Computed values

crystal & space group & case & functional & remark & E_vac − E_CBM [eV] & lab value \\
\hline
MgTe & P63mc & (10-10) surface, 12.0 Å film & PBE0@PBE & - & 3.12 & - \\
Mo3SeS5 & - & sheet & DFT-PBE & doubtful & 4.33 & - \\
zinc-blende indium antimonide & - & (110) slab, 13.9 Å film & DFT (r2SCAN) & - & 3.94 & electron affinity 4.59 eV (single crystal, (110) face, photoelectric threshold minus gap) \\
MoSSe & P-3m1 & sheet, 2 layers & MS2 & - & 3.75 & - \\
1T-tin disulfide & - & 2D sheet, 2 layers & optB88-vdW & - & 5.54 & SnS2 (P-3m1): electron affinity 4.16 eV (single crystal, 300 K, slight surface contamination, possible band bending, XPS and IPES) \\
LaBiI6 & - & neutral La_{Bi} defect in a sheet, 32-atom cell & DFT-PBE & - & 3.67 & - \\
HfSiO4 (hafnium silicate) & F-43m, no. 216 & (110) slab, 5.8 Å film & DFT-PBEsol & - & 3.18 & - \\
BiInSe3 & P21/m & sheet, 2 layers & PBE+D3 & - & 5.11 & - \\
GaAlNP & R3m & (11-20) surface, 7.1 Å film & DFT-PBE & - & 4.43 & - \\
YSc2AlN4 & Cm & (010) surface, 7.9 Å film & DFT-PBEsol & - & 2.86 & - \\
KScSTe & R3m, no. 160 & (11-20) slab, 8.1 Å film & DFT-PBEsol & - & 2.90 & - \\
WMoTe4 & - & sheet & HSE06@PBE & - & 3.26 & - \\
ordered GeS0.5Se0.5 & Pmc21, no. 26 & 2D sheet, 1 layer & optB86b-vdW & - & 3.39 & - \\
phenacite-type germanium nitride & - & (0001) slab, 7.8 Å film & HSE06@PBE & - & 5.03 & - \\
PbSe & - & (110) film, about 15 Å thick, with Cd for the outermost Pb & DFT-PBE & - & 4.61 & - \\
rhombohedral aluminum carbide & R-3m, no. 166 & (11-20) slab, 8.3 Å film & r2SCAN+D3(BJ) & - & 3.69 & - \\